Calculated properties

Task: estimate the DFT (LDA) result for Ge2SiC [P3m1] (external pressure of 1.5 GPa).
Answer: electronic DOS in a window of about ±0.2 eV centered on the Fermi energy 0.416 states/eV per atom and mean Fermi speed 6.528 10⁵ m/s

Q: What does DFT-PBEsol give for Li3Au [Fm-3m]?
A: The electronic DOS in a window of about ±0.2 eV centered on the Fermi energy is 0.328 states/eV per atom, the mean Fermi speed is 7.235 10⁵ m/s, the G_Hill is 10.94 GPa, the modulus of elasticity (Hill average) is 29.91 GPa, the C11 is 39.79 GPa and the C12 is 36.41 GPa.

Q: What does DFT-r2SCAN give for Nb2SiC [P4/mmm]?
A: The electronic DOS in a window of about ±0.2 eV centered on the Fermi energy is 0.498 states/eV per atom and the mean Fermi speed is 6.077 10⁵ m/s.

Task: estimate the r2SCAN+rVV10 result for ZrSiTe [P4/nmm] (remark: doubtful: it relaxed to a cell whose proportions differ from the given one's by over 8%).
Answer: electronic DOS in a window of about ±0.2 eV centered on the Fermi energy 0.199 states/eV per atom